Calculated properties

| formula | symmetry | system | method | remark | result | experiment |
|---|---|---|---|---|---|---|
| TiIr | Cmmm, no. 65 | +1.5% biaxial strain in (001), no Poisson relaxation | PBEsol | - | calculated energy gap 0.00 eV | unstrained TiIr (phase not stated): band gap 0 eV (a metal, no gap) |
| In5P2As2Sb | R3m, no. 160 | - | r2SCAN | without LO-TO splitting | maximum zone-center phonon frequency (no LO-TO splitting) 320 cm⁻¹ | - |
| K2InGaS4 | I-4, no. 82 | - | PBEsol | doubtful: the cell is unstable against strain in DFT | elastic constant C11 70.62 GPa; elastic constant C12 25.72 GPa; elastic constant C13 21.24 GPa; elastic constant C33 22.81 GPa; elastic constant C44 13.70 GPa | - |
| Al2GeS | I-42d | - | HSE06 | - | calculated energy gap 1.76 eV | - |
| SrAu3Ga2 | P6/mmm, no. 191 | - | optB86b-vdW | - | mean atomic volume 20.7 Å³/atom | - |
| BaMgO2 | P3121 | - | vdW-DF3-opt1 | - | wavenumber of the lowest-lying optical phonon at the Brillouin zone centre (negative if imaginary) 84.21 cm⁻¹ | - |
| BaAgZn2Ga | Imm2, no. 44 | - | vdW-DF2 | - | electronic density of states near the Fermi level (within about 0.2 eV) 0.575 states/eV per atom | - |
| LaMg2Zn2 | C2/m, no. 12 | - | WC | - | ΔE_f -0.17 eV per atom | - |
| YGaN2 | P-4m2, no. 115 | +0.5% [100] uniaxial strain | HSE06 | - | calculated minimum direct band gap 2.890 eV | - |
| SiSeSF5 | Cm, no. 8 | - | MS-B86bl | doubtful: it includes the strain energy of another functional's geometry | formation energy referenced to the C2/m phases of SiSe2F5 and SiS2F5 -11.30 meV per atom | - |
| Cs2BiSbN2 | Cm, no. 8 | - | TM | doubtful: it includes the strain energy of another functional's geometry | formation energy referenced to the C2/m phases of CsBiN and CsSbN -2.626 meV per atom | - |
| BaLi3 | Pmmm | - | PBEsol | - | ΔE_f 0.05 eV per atom | - |
| InGa5P3Sb3 | P3m1 | - | GAM | - | calculated energy gap 0.00 eV | - |
| Sn4C5 | I4/m | - | HSE06 | without LO-TO splitting | maximum zone-center phonon frequency (no LO-TO splitting) 546 cm⁻¹ | - |
| RhNiP | F-43m, no. 216 | - | rSCAN | - | electronic density of states near the Fermi level (within about 0.2 eV) 0.519 states/eV per atom; mean carrier speed at the Fermi energy 4.574 10⁵ m/s | - |
| ScPdSn | F-43m, no. 216 | - | r2SCAN | - | elastic constant C44 33.89 GPa; Poisson's ratio (Voigt–Reuss–Hill average) 0.345; longitudinal wave velocity of the polycrystalline aggregate 4.670 km s⁻¹; transverse sound velocity v_t of the polycrystalline aggregate 2.274 km s⁻¹; Debye temperature Θ_D from the average sound velocity 272.9 K | - |
| Sn3Pb3Si2 | P3m1, no. 156 | - | r2SCAN+SOC | - | electronic density of states near the Fermi level (within about 0.2 eV) 0.197 states/eV per atom | - |
| AlB2PAs2 | Imm2, no. 44 | under 15 GPa | r2SCAN | - | unit-cell parameter a 3.386 Å; unit-cell edge length b 10.21 Å; c 4.940 Å; density 4.461 g cm⁻³; mean nearest-neighbor separation 2.010 Å; minimum distance from P to its nearest neighbors 1.919 Å | - |
| CdHgZn2S4 | P-42m | - | PET-OMAD-S (machine-learned potential) | - | wavenumber of the lowest-lying optical phonon at the Brillouin zone centre (negative if imaginary) 41.92 cm⁻¹ | - |
| AgBSSe | I212121, no. 24 | - | r2SCAN+D4 | - | average electron effective mass 0.36 mₑ | - |
| W5Mo3 | P4/mmm | - | r2SCAN | - | electronic density of states near the Fermi level (within about 0.2 eV) 0.450 states/eV per atom | - |
| Mg3STe2 | Imm2, no. 44 | - | PBEsol | - | average electron effective mass 0.20 mₑ | - |
| CoNi3Cu2 | P2/m, no. 10 | - | PBEsol+DMFT | - | largest long-lived d-shell local moment in the paramagnetic state 1.207 Bohr magnetons; max. instantaneous d moment 1.707 Bohr magnetons; effective mass enhancement 2.813 | - |
| Cu2GaBSe4 | I-4, no. 82 | - | HSE06 | - | calculated minimum direct band gap 2.120 eV; orientationally averaged effective hole mass (harmonic average) 0.450 mₑ | - |